DFT results

Si_C defect near the SiO2/4H-SiC interface, polar-face model 3, 3.8 Å into the 4H-SiC from interface 1, the Si face, (0001), of 4H-SiC against SiO2, at a site bonded to 4 Si, Fermi level at the VBM of 4H-SiC, against Si and graphite
functional: HSE06 hybrid DFT
remark: one site in one model; not checked against measurements
formation energy (charge +2): 3.89 eV
formation energy (charge +1): 3.55 eV
formation energy (charge 0): 3.83 eV